CaGe (Cmcm); r2SCAN meta-GGA; colour CIELAB (L*) 71; colour CIELAB (a*) -7; colour CIELAB (b*) -2; colour CIELAB (C*) 7
AuSb5 (C2/m); r2SCAN+rVV10; colour CIELAB (L*) 94; colour CIELAB (a*) 0.00; colour CIELAB (b*) 1; colour CIELAB (C*) 1
ScHfC (Pmmn); r2SCAN meta-GGA; colour CIELAB (L*) 71; colour CIELAB (a*) 0.00; colour CIELAB (b*) 11; colour CIELAB (C*) 11
Mo2Ru5GaB2 (P4/mbm); r2SCAN meta-GGA; colour CIELAB (L*) 80; colour CIELAB (a*) 2; colour CIELAB (b*) 0.00; colour CIELAB (C*) 2
Ba3Bi2F (Cmcm); r2SCAN+rVV10; colour CIELAB (L*) 64; colour CIELAB (a*) -4; colour CIELAB (b*) 0.00; colour CIELAB (C*) 4
Ca2Cu3ZnAl4 (P-4m2); r2SCAN meta-GGA; colour CIELAB (L*) 84; colour CIELAB (a*) 4; colour CIELAB (b*) 7; colour CIELAB (C*) 8
Y2Ni3AgSi4 (P-4m2); r2SCAN meta-GGA; colour CIELAB (L*) 73; colour CIELAB (a*) 3; colour CIELAB (b*) 0.00; colour CIELAB (C*) 3
Ru3Zn (P-6m2); r2SCAN meta-GGA; colour CIELAB (L*) 88; colour CIELAB (a*) 0.00; colour CIELAB (b*) 4; colour CIELAB (C*) 4
YZr2Zn3 (P4/mmm); r2SCAN meta-GGA; colour CIELAB (L*) 79; colour CIELAB (a*) -3; colour CIELAB (b*) 4; colour CIELAB (C*) 5
Ir6Sn5B2 (P-62m); r2SCAN meta-GGA; colour CIELAB (L*) 73; colour CIELAB (a*) -1; colour CIELAB (b*) 2; colour CIELAB (C*) 2
Ca3Au2Ga7 (R-3m); r2SCAN meta-GGA; colour CIELAB (L*) 85; colour CIELAB (a*) -1; colour CIELAB (b*) 6; colour CIELAB (C*) 6
Ca2LaPt3 (Cmmm); r2SCAN meta-GGA; colour CIELAB (L*) 81; colour CIELAB (a*) -2; colour CIELAB (b*) 10; colour CIELAB (C*) 10
La3Se4 (I-43d); r2SCAN+rVV10; colour CIELAB (L*) 54; colour CIELAB (a*) 1; colour CIELAB (b*) -11; colour CIELAB (C*) 11
YMg11Ag (C2/m); r2SCAN meta-GGA; colour CIELAB (L*) 90; colour CIELAB (a*) 0.00; colour CIELAB (b*) -2; colour CIELAB (C*) 2
CaNi (P63/mmc); r2SCAN+rVV10; colour CIELAB (L*) 71; colour CIELAB (a*) 2; colour CIELAB (b*) -6; colour CIELAB (C*) 6
La3GeN (P4/mbm); r2SCAN+rVV10; colour CIELAB (L*) 72; colour CIELAB (a*) -2; colour CIELAB (b*) 0.00; colour CIELAB (C*) 2
Ta2Co3Rh3 (Pmmm); r2SCAN meta-GGA; colour CIELAB (L*) 83; colour CIELAB (a*) -1; colour CIELAB (b*) 0.00; colour CIELAB (C*) 1
Y3Cu6Ga5 (Immm); r2SCAN meta-GGA; colour CIELAB (L*) 77; colour CIELAB (a*) 2; colour CIELAB (b*) 3; colour CIELAB (C*) 4
MgAuZn2 (I-4m2); r2SCAN meta-GGA; colour CIELAB (L*) 92; colour CIELAB (a*) -2; colour CIELAB (b*) 1; colour CIELAB (C*) 2
CaFeRhC2 (I-4m2); r2SCAN meta-GGA; colour CIELAB (L*) 71; colour CIELAB (a*) -3; colour CIELAB (b*) 5; colour CIELAB (C*) 5
CaNiRhAs2 (I-4m2); r2SCAN meta-GGA; colour CIELAB (L*) 74; colour CIELAB (a*) 0.00; colour CIELAB (b*) 1; colour CIELAB (C*) 1
Hf2Pd8P (Immm); r2SCAN meta-GGA; colour CIELAB (L*) 75; colour CIELAB (a*) -2; colour CIELAB (b*) -3; colour CIELAB (C*) 3
Ca3Ni2In5 (P4/mbm); r2SCAN meta-GGA; colour CIELAB (L*) 82; colour CIELAB (a*) 0.00; colour CIELAB (b*) 2; colour CIELAB (C*) 2
Sr4MgNb3O12 (Im-3m); r2SCAN meta-GGA; colour CIELAB (L*) 39; colour CIELAB (a*) -1; colour CIELAB (b*) -8; colour CIELAB (C*) 8
Nb3B2As (P63/mmc); r2SCAN meta-GGA; colour CIELAB (L*) 76; colour CIELAB (a*) 0.00; colour CIELAB (b*) 2; colour CIELAB (C*) 2
Li2La3Pb4 (C2/m); r2SCAN meta-GGA; colour CIELAB (L*) 75; colour CIELAB (a*) 1; colour CIELAB (b*) -2; colour CIELAB (C*) 3
MnAgAuZn (F-43m); r2SCAN meta-GGA; colour CIELAB (L*) 87; colour CIELAB (a*) 2; colour CIELAB (b*) 32; colour CIELAB (C*) 33
ScHfAl2 (Cmmm); r2SCAN meta-GGA; colour CIELAB (L*) 77; colour CIELAB (a*) 1; colour CIELAB (b*) 3; colour CIELAB (C*) 3
AgAu7Al2 (I4/mmm); r2SCAN meta-GGA; colour CIELAB (L*) 93; colour CIELAB (a*) -2; colour CIELAB (b*) 12; colour CIELAB (C*) 12
ScCu4ZnGa2 (R-3m); r2SCAN meta-GGA; colour CIELAB (L*) 76; colour CIELAB (a*) 4; colour CIELAB (b*) 0.00; colour CIELAB (C*) 4
Ti3B4 (Immm); r2SCAN meta-GGA; colour CIELAB (L*) 74; colour CIELAB (a*) 2; colour CIELAB (b*) -3; colour CIELAB (C*) 3
SrAg6P2 (P4/mmm); r2SCAN meta-GGA; colour CIELAB (L*) 72; colour CIELAB (a*) -2; colour CIELAB (b*) 2; colour CIELAB (C*) 3